DFT results

- intermetallic Rh2ZrGa (I4/mmm, No. 139), (112) surface plane: the study of adsorption in HSE06+D4 (starting from r2SCAN's structures) adsorption energy of hydrogen from HSE06 with the D4 dispersion correction -0.74 eV, adsorption energy of sulfur from HSE06 with the D4 dispersion correction -2.28 eV, ΔE_H* − ΔE_S* at the HSE06-D4 level 1.54 eV
- rhodium aluminum germanide Rh2AlGe2 (P-3m1, No. 164), (0001) surface plane: the study of adsorption in HSE06+D4 (starting from r2SCAN's structures) adsorption energy of hydrogen from HSE06 with the D4 dispersion correction 0.07 eV, HSE06-D4 adsorption energy of CO -1.09 eV, HSE06+D4 adsorption energy difference ΔE_H* − ΔE_CO* 1.16 eV
- Hf8C2N3 (C2/m, No. 12), (20-1) surface plane: the study of adsorption in HSE06+D4 (starting from r2SCAN's structures) adsorption energy of hydrogen from HSE06 with the D4 dispersion correction -1.33 eV, adsorption energy of nitrogen from HSE06 with the D4 dispersion correction -2.49 eV, ΔE_H* − ΔE_N* at the HSE06-D4 level 1.15 eV
- intermetallic Hf2NiGa3 (Cm, No. 8), (11-2) surface plane: the study of adsorption in HSE06+D4 (starting from r2SCAN's structures) adsorption energy of hydrogen from HSE06 with the D4 dispersion correction -0.98 eV
- intermetallic Nb4W3 (R-3m, No. 166), (0001) surface plane: the study of adsorption in HSE06+D4 (starting from r2SCAN's structures) (remark: on one of two sides that nearly tie) adsorption energy of hydrogen from HSE06 with the D4 dispersion correction -0.97 eV, adsorption energy of nitrogen from HSE06 with the D4 dispersion correction -2.40 eV, ΔE_H* − ΔE_N* at the HSE06-D4 level 1.43 eV
- intermetallic Ti3MoIr2 (Cmmm, No. 65), (010) surface plane: the study of adsorption in HSE06+D4 (starting from r2SCAN's structures) adsorption energy of hydrogen from HSE06 with the D4 dispersion correction -1.14 eV
- nickel rhodium arsenide NiRhAs (P4/nmm, No. 129), (111) surface plane: the study of adsorption in HSE06+D4 (starting from r2SCAN's structures) adsorption energy of hydrogen from HSE06 with the D4 dispersion correction -0.89 eV, HSE06-D4 adsorption energy of CO -2.17 eV, HSE06+D4 adsorption energy difference ΔE_H* − ΔE_CO* 1.28 eV
- HfZr2C3 (P-3m1), (10-12) surface: the study of adsorption in HSE06+D4 (starting from r2SCAN's structures) adsorption energy of hydrogen from HSE06 with the D4 dispersion correction -0.80 eV, HSE06-D4 adsorption energy of OH 0.03 eV, HSE06+D4 adsorption energy difference ΔE_H* − ΔE_OH* -0.83 eV
- SrPd2Zn2 (I4/mmm), (103) surface: the study of adsorption in HSE06+D4 (starting from r2SCAN's structures) adsorption energy of hydrogen from HSE06 with the D4 dispersion correction -0.622 eV, HSE06-D4 adsorption energy of CO -1.20 eV, HSE06+D4 adsorption energy difference ΔE_H* − ΔE_CO* 0.57 eV
- YRh3Sb (I4mm), (001) surface: the study of adsorption in HSE06+D4 (starting from r2SCAN's structures) adsorption energy of hydrogen from HSE06 with the D4 dispersion correction -1.06 eV
- olivine-type Mg2SiS4 (Pnma), (100) surface: the study of adsorption in HSE06+D4 (starting from r2SCAN's structures) adsorption energy of hydrogen from HSE06 with the D4 dispersion correction 2.15 eV
- intermetallic Pd4Sn3 (I4/mmm, No. 139), (110) surface plane: the study of adsorption in HSE06+D4 (starting from r2SCAN's structures) adsorption energy of hydrogen from HSE06 with the D4 dispersion correction -0.06 eV, HSE06-D4 adsorption energy of CO -0.74 eV, HSE06+D4 adsorption energy difference ΔE_H* − ΔE_CO* 0.68 eV
- ZrOsSi (Pnma), (101) surface: the study of adsorption in HSE06+D4 (starting from r2SCAN's structures) adsorption energy of hydrogen from HSE06 with the D4 dispersion correction -1.34 eV
- beta-TiCu3, (021) surface plane: the study of adsorption in HSE06+D4 (starting from r2SCAN's structures) adsorption energy of hydrogen from HSE06 with the D4 dispersion correction -0.89 eV
- YAlO3 (Pnma), (100) surface: the study of adsorption in HSE06+D4 (starting from r2SCAN's structures) adsorption energy of hydrogen from HSE06 with the D4 dispersion correction 0.92 eV
- Ga2SiTe (I-42d), (110) surface: the study of adsorption in HSE06+D4 (starting from r2SCAN's structures) adsorption energy of hydrogen from HSE06 with the D4 dispersion correction -0.23 eV